First-principles data

When Cl$_2$HfI$_2$ (P2/c, No. 13) is calculated with HSE06+D3, the mean distance from I to its nearest neighbour is 2.675 Å.
We ran HSE on Br$_5$IIn$_2$Sn$_2$ (Cm, No. 8) and found that its mean distance from I to its nearest neighbour is 3.176 Å and its mean distance from Br to its nearest neighbour is 2.901 Å.
When GaI$_2$ (C2/m, No. 12) is calculated with rVV10, the mean distance from I to its nearest neighbour is 2.660 Å.
When SrAgI5Br (P1) is calculated with GGA-PBEsol, the mean distance from I to its nearest neighbour is 2.770 Å.
We ran rVV10 on BrCl$_4$I$_3$ (Pm, No. 6) and found that its mean distance from I to its nearest neighbour is 2.513 Å and its mean distance from Br to its nearest neighbour is 2.328 Å.
When Au$_2$Br$_5$I$_3$Tl$_2$ (P1, No. 1) is calculated with r2SCAN+rVV10, the mean distance from I to its nearest neighbour is 2.619 Å.